Simulation summary

rhombohedral AlIn$_6$P$_6$As (R3m, #160), neutral V$_{\mathrm{P}}$ defect (site 2 of 6), 42-atom host supercell | HSE06 hybrid DFT (remark: doubtful) | net spin moment of the cell 1 μB